First-principles data

1. spinel CuRh2S4 (space group Fd-3m): r2SCAN, from the optical spectrum plasma energy of the free electrons 1.88 eV
2. MgGe2 (space group Cmcm): r2SCAN, from the optical spectrum plasma energy of the free electrons 7.63 eV
3. Pt3PdLi4 (space group No. 187): r2SCAN, from the optical spectrum plasma energy of the free electrons 6.81 eV
4. beta1-AlCu3: r2SCAN, from the optical spectrum plasma energy of the free electrons 9.29 eV
5. Au2Pt4Mg3Y3 (space group No. 164): r2SCAN, from the optical spectrum plasma energy of the free electrons 6.18 eV
6. diplatinum silicide (Pt2Si) (space group No. 189): r2SCAN, from the optical spectrum plasma energy of the free electrons 3.97 eV
7. Pd2Na7As (space group No. 12): r2SCAN, from the optical spectrum plasma energy of the free electrons 3.24 eV
8. WTaAs4 (space group No. 8), wavelength: 633, thickness: 10: r2SCAN, from the optical spectrum plasma energy of the free electrons 3.30 eV